Simulation summary

According to GW (G₀W₀@PBEsol), KLaSn2O6 (Imm2) has a calculated band-gap energy of 3.28 eV.
Experiment gives CdSnAs2 (I-42d) a Young's modulus of 75 GPa. At the PET-OMAD-S (machine-learned potential) level, CdSnAs$_2$ (P$\bar{4}$m2) shows a G$_{Hill}$ of 22.34 GPa, an aggregate Young's modulus Y (VRH) of 58.79 GPa, a c$_{11}$ of 84.53 GPa, a c$_{12}$ of 31.02 GPa, a c$_{13}$ of 43.63 GPa and a c$_{33}$ of 73.69 GPa.
According to DFT-r2SCAN, Cu$_3$AuZn$_4$ (P4/mmm) (in the Pt$_3$AuZn$_4$ lattice) has a density of electronic states g(E) within roughly 0.2 eV on either side of the Fermi level of 0.263 states/eV per atom.
According to PET-OMat-S (machine-learned potential), Zn$_2$GeSiN$_4$ (I$\bar{4}$2m) has a c$_{44}$ of 131.8 GPa, a Voigt-Reuss-Hill Poisson ratio ν$_{VRH}$ of 0.254, a polycrystalline P-wave velocity of 7.678 km s⁻¹, a polycrystalline shear wave velocity of 4.407 km s⁻¹ and an elastic-constant Debye temperature T$_D$ of 654.2 K.
According to HISS, Cd$_3$ZnHgSe$_3$Te$_2$ (Cm) has a reciprocal of the direction-averaged inverse hole effective mass of 0.402 mₑ and a Cd$_3$Zn$_2$Se$_3$Te$_2$–Cd$_3$Hg$_2$Se$_3$Te$_2$ mixing energy (Cm endmembers as reference) of -1.746 meV/atom.
At the PET-OMAD-S+D3(BJ) (machine-learned potential) level, reidite (ZrSiO$_4$) shows a lowest zone-centre optic mode frequency (negative when imaginary) of 196.8 cm^-1.
At the rVV10 level, HfSnSe2Te2 (C2/m) (+2% biaxial strain in the (100) plane, other dimensions held) shows a lowest zone-centre optic mode frequency (negative when imaginary) of 11.80 cm^-1.
At the optPBE-vdW level, Mo2GaC (R3m) shows a density of electronic states g(E) within roughly 0.2 eV on either side of the Fermi level of 0.559 states/eV per atom and a mean Fermi speed of 4.275 10⁵ m/s.
At the PET-OMAD-S (machine-learned potential) level, Zn$_8$SSe$_7$ (P3m1) shows an isotropic average of the lattice thermal conductivity tensor at 300 K of 12.57 W/mK, an in-plane (⊥ c) lattice thermal conductivity at 300 K of 13.22 W/mK, a c-axis κ$_{lat}$ at 300 K of 11.27 W/mK and a κ$_l$,avg (300 K, no isotope scattering) of 13.04 W/mK.
At the HISS+SOC level, MoS2 (P63mc) shows a calculated band-gap energy of 0.00 eV.
According to PBEsol+D3, RbHS (P2$_1$/m) has a cell volume per atom of 24.9 Å^3/atom.
At the DFT-PBEsol level, CaLi2 (Fd-3m) shows a bulk resistivity at room temperature of 10.0 μΩ cm.
At the DFT-r2SCAN level, TaNiGa (P-6m2) shows a density of electronic states g(E) within roughly 0.2 eV on either side of the Fermi level of 0.727 states/eV per atom and a mean Fermi speed of 2.943 10⁵ m/s.
At the BLYP level, YAu2Zn3 (P6/mmm) (on the lattice of YNi2Zn3) shows a density of electronic states g(E) within roughly 0.2 eV on either side of the Fermi level of 0.441 states/eV per atom.
At the DFT-HSE06 level, LuPtP (P$\bar{6}$m2) shows a lowest zone-centre optic mode frequency (negative when imaginary) of 60.47 cm^-1.
According to SevenNet-l3i5 (machine-learned potential), PdSiTe (F$\bar{4}$3m) has an E$_{form}$ of -0.02 eV per atom.